Computed values

According to r2SCAN+rVV10, the reaction SiCl4(g) → SiCl3* + Cl* (dissociative adsorption) at two neighbouring top atoms (bare C and bare C) on otherwise H-covered 4H-SiC(000-1) (lateral cell area of 0.98 nm²) has an interatomic distance of the newly created Si-C bond in the reaction product of 1.87 Å and an interatomic distance of the newly created Cl-C bond in the reaction product of 1.83 Å.